HfZrO4 in Pc, C on O's site next to C on O's site, polar orthorhombic phase, Hf and Zr in alternate (001) planes, charge +1, spin 1/2, on the O site with 2 Hf and 2 Zr at a mean 2.19 Å and the O site with 2 Hf and 2 Zr at a mean 2.19 Å, about C1 symmetry, nucleus: Zr with 6 O at 1.97 to 2.43 Å and 2 C at 2.28 to 2.32 Å, 2.28 Å from the atom with the most spin
functional: r2SCAN on HSE06 geometries
remark: this charge is never the stable one
local spin population from Voronoi analysis: 0.122 electrons

4H-silicon carbide in P6₃mc, no. 186, Ru interstitial, 4H polytype, charge -1, spin 1/2, about C1 symmetry, nucleus: Ru with 4 C at 2.00 to 2.17 Å and 6 Si at 2.16 to 2.48 Å, part of the defect and with the most spin
functional: r2SCAN on HSE06 geometries
local spin population from Voronoi analysis: 0.321 electrons